Computed values

Within r2SCAN meta-GGA, Fe₃GaSi₂ (#123) is found to have an area-averaged γ of the equilibrium crystal shape (ECS) of 2.18 J/m², a percentage of total facet area from the dominant form in the equilibrium morphology of 57 %, an equilibrium morphology flatness of 1.026, an elongation ratio of the Wulff shape of 1, a Wadell sphericity of the Wulff polyhedron of 0.92 and an E_form (5 nm NP) of 0.044 eV/atom.
InZn₂Zr₂ (#127) was studied in r2SCAN meta-GGA, where its area-averaged γ of the equilibrium crystal shape (ECS) equals 1.58 J/m², its percentage of total facet area from the dominant form in the equilibrium morphology equals 31 %, its equilibrium morphology flatness equals 1, its elongation ratio of the Wulff shape equals 1.06, its Wadell sphericity of the Wulff polyhedron equals 0.96 and its E_form (5 nm NP) equals -0.132 eV/atom.